formula & symmetry & theory & result \\
\hline
trigonal HgAs2 & P-3m1 & r2SCAN & density ρ 6.82 g/cc; cohesive energy Ec 2.04 eV/atom \\
orthorhombic SrMn2F6 & Pbcn & r²SCAN+U & density ρ 4.06 g/cc; decomposition energy (negative if stable) 12 meV/atom \\
cubic Rh3In & Pm-3m & r2SCAN & density ρ 11.66 g/cc; cohesive energy Ec 4.85 eV/atom; density of states at the Fermi level 0.994 per eV per atom \\
orthorhombic Li5GaF8 & Cmmm & r2SCAN & density ρ 3.12 g/cc; decomposition energy (negative if stable) 41 meV/atom; cohesive energy Ec 4.35 eV/atom \\
monoclinic Mg3(BO3)(OH)2F & Pm & r2SCAN & density ρ 2.84 g/cc; decomposition energy (negative if stable) -2 meV/atom; cohesive energy Ec 5.18 eV/atom \\
PbMgO3 & R-3 & r2SCAN & density ρ 7.61 g/cc; decomposition energy (negative if stable) 21 meV/atom; cohesive energy Ec 4.38 eV/atom \\
hexagonal TmMn6Ga2Sn4 & P6/mmm & r2SCAN & density ρ 7.90 g/cc; decomposition energy (negative if stable) 7 meV/atom; density of states at the Fermi level 0.60 per eV per atom \\
orthorhombic Hf2BN & Cmcm & r2SCAN & density ρ 12.92 g/cc; decomposition energy (negative if stable) 62 meV/atom; cohesive energy Ec 7.32 eV/atom; density of states at the Fermi level 0.24 per eV per atom \\
triclinic Ti2V2O7 & P-1 & r²SCAN+U & density ρ 4.46 g/cc; decomposition energy (negative if stable) 0 meV/atom \\
Nd2Co2Ga & Immm & r2SCAN & density ρ 7.79 g/cc; decomposition energy (negative if stable) 85 meV/atom; density of states at the Fermi level 0.51 per eV per atom \\
tetragonal NdTh5 & P4/mmm & r2SCAN & density ρ 11.10 g/cc; decomposition energy (negative if stable) 20 meV/atom; density of states at the Fermi level 1.11 per eV per atom \\
monoclinic Cu2CrTe3 & C2/m & r2SCAN & density ρ 6.62 g/cc; decomposition energy (negative if stable) 38 meV/atom; cohesive energy Ec 3.24 eV/atom; density of states at the Fermi level 0.36 per eV per atom \\